First-principles data

- InGaZnO$_4$ (amorphous, quench rate = 270 K/ps), Zn atom (bonded to 3 O and 1 H; to 4 O without the defect; 1.86 Å from the defect) at an O vacancy holding one H (charge +1; as H on metal; the missing O was bonded to 1 Ga and 3 Zn; nearest metals Ga at 1.8 Å, Zn at 2.1 Å, Zn at 2.3 Å, Zn at 2.8 Å and Zn at 2.9 Å): HSE06 on r²SCAN geometries (remark: such values missed their lab check; a learned potential made the glass) quadrupole coupling C_Q of ⁶⁷Zn 35.4 MHz